Calculated properties

We ran transition-state theory on r²SCAN+rVV10 on the reaction SiH4(g) → SiH3* + H* (dissociative adsorption) at the two atoms of one dimer (bare Si and bare Si) on 2×1-reconstructed clean Si(001) surface at +1.5% biaxial in-plane strain (2.44 nm² cell) (remark: this method missed its lab check on barriers) and found that its log10 of the rate of crossing the barrier in s⁻¹ (from the gas at 1 Torr, per free site, 400 °C) is 4.0, its log10 of the rate of crossing the barrier in s⁻¹ (from the gas at 1 Torr, per free site, 600 °C) is 3.8, its log10 of the rate of crossing the barrier in s⁻¹ (from the gas at 1 Torr, per free site, 800 °C) is 3.7, its log10 of the rate of crossing the barrier in s⁻¹ (from the gas at 1 Torr, per free site, 1000 °C) is 3.6, its log10 of the rate constant of crossing the barrier in s⁻¹ (from the adsorbed state, 400 °C) is 10.7 and its log10 of the rate constant of crossing the barrier in s⁻¹ (from the adsorbed state, 600 °C) is 10.9.
We ran transition-state theory on RPBE//r²SCAN+rVV10 on the etch step (*O)Si(OH)3 + HCOOH(g) → *OH + Si(OCHO)(OH)3(g) (HCOOH breaking the last Si-O back bond; once the site has reacted with 1 H2O) on hydroxylated α-quartz SiO2(0001) surface with a geminal silanol density of 9.7 OH/nm² (1.44 nm² cell) (remark: r2SCAN+rVV10 missed its lab check on barriers) and found that its log10 of the rate of crossing the barrier in s⁻¹ (from the gas at 1 Torr, per free site, 25 °C) is -46.3, its log10 of the rate of crossing the barrier in s⁻¹ (from the gas at 1 Torr, per free site, 250 °C) is -26.6, its log10 of the rate of crossing the barrier in s⁻¹ (from the gas at 1 Torr, per free site, 600 °C) is -16.0, its log10 of the rate constant of crossing the barrier in s⁻¹ (from the adsorbed state, 25 °C) is -41.0, its log10 of the rate constant of crossing the barrier in s⁻¹ (from the adsorbed state, 250 °C) is -18.7 and its log10 of the rate constant of crossing the barrier in s⁻¹ (from the adsorbed state, 600 °C) is -6.8.
We ran transition-state theory on optB88-vdW//r²SCAN+rVV10 on RuO4 adsorbed on a full inhibitor layer of thiophene (bound by thiophene → C4H3S* + ½ H2; 3.9 per nm²), less one molecule per cell, on pristine TiN(100) (1.78 nm² cell, gas at 10 Pa) (remark: not checked against measurements; its electronic state is in doubt; with estimated vibrations) and found that its log10 of the equilibrium fractional coverage by the intact molecule, ignoring reactions (250 °C) is 0.0.
We ran ωB97M-V//ωB97X-D3(BJ) on In(CH3)3 + CH3OH → In(CH3O)(CH3)2 + CH4 (gas-phase protonolysis) (remark: this method missed its lab check on activation energies) and found that its activation enthalpy at 298 K (from separated reactants, singlet path) is 32.1 kJ/mol.
We ran r²SCAN on r²SCAN+rVV10 geometries on the reaction B-O + HF → B-F + H-O of one molecule with one B-O bond in B- and P-doped silica glass with B:P:Si = 3:2:14 (simulated as Si28B6P4O75) (mean over 3 typical bonds) (remark: the same calculation in r2SCAN+rVV10 missed its lab check on reaction energies; the glass is a bond-switching model; at some sites the attacked bond doesn't fully break) and found that its reaction energy (from the free gas and the empty glass, negative if favourable) is -0.21 eV.
We ran HSE06 on interstitial oxygen in amorphous indium gallium zinc oxide (In:Ga:Zn = 2:1:1) (at a site where it rests at charge 0 as a peroxide ion, with O bonded to In at 2.25 Å, In at 2.34 Å, and O bonded to In at 2.23 Å, In at 2.29 Å, In at 2.30 Å, Fermi level at the conduction band minimum, against ½O2) (remark: a learned potential made the glass; not checked against measurements, and a related check on crystals missed; a single hole may be bound too weakly; one site in one model; a lower form of another sort isn't counted) and found that its formation energy (charge -1) is 0.51 eV.
When wurtzite AlN with 8.33% Gd on the cation sublattice ((0001) film at +3% biaxial strain, one quasi-random Al44Gd4N48 cell, uniform polarization reversal through the layered hexagonal structure) is calculated with PBEsol (remark: not checked against measurements), the switching barrier is 189.6 meV per formula unit and the energy of the reversed state relative to the start, with the dopants left in place is 0.5 meV per formula unit.
We ran r²SCAN with semicore states on an O atom (bonded to 4 Zn at 1.93 to 2.10 Å) in amorphous In-Ga-Zn oxide (In:Ga:Zn = 1:1:2) (defect-free, quenched sample 5) (remark: such values missed their lab check; a learned potential made the glass) and found that its quadrupole coupling C_Q of ¹⁷O is 2.71 MHz.